formula	case	functional	remark	result
N diffusion along the coincidence interface of Cu(111) with Ti(0001)	matched at 4:3 surface cells, rotated by 30°, Ti strained by -0.6% and -0.6%	RPBE	the same calculation in r2SCAN missed its lab check; an idealized interface; the defect probably lies lower away from the interface	interstitial N migration energy along [-101] 0.29 eV; interstitial N migration energy along [1-21] 0.29 eV
N diffusion in bulk fcc Cu	-	DFT (PBEsol)	the same calculation in r2SCAN missed its lab check	migration barrier of interstitial N 1.08 eV
N diffusion along the coincidence interface of Cu(111) with β-Si3N4(0001)	periodic interface cell with 9:1 surface cells, 0° between the lattices, Si3N4 strain -0.3% × -0.3%	DFT (PBEsol)	the same calculation in r2SCAN missed its lab check; an idealized interface	interstitial N migration energy along [-101] 2.28 eV; interstitial N migration energy along [1-21] 2.28 eV
N diffusion along the Σ3(112)[1-10] symmetric tilt GB in fcc Rh	-	DFT (r2SCAN)	this method missed its lab check	interstitial N migration energy along [1-10] 0.44 eV; interstitial N migration energy along [11-1] 1.44 eV
N diffusion along the Σ7 (321)[-111] symmetric tilt grain boundary in bcc Ta	-	RPBE	the same calculation in r2SCAN missed its lab check	interstitial N migration energy along [-111] 1.26 eV; interstitial N migration energy along [1-45] 1.95 eV
N diffusion along the Σ5(310)[001] symmetric tilt GB in bcc W	-	DFT (r2SCAN)	this method missed its lab check	interstitial N migration energy along [001] 1.16 eV; interstitial N migration energy along [1-30] 1.42 eV